Computed values

crystal	space group	system	functional	electron affinity (EA) [eV]
HgTeSe2	C2/m	freestanding sheet, N = 5 layers	TPSS	4.4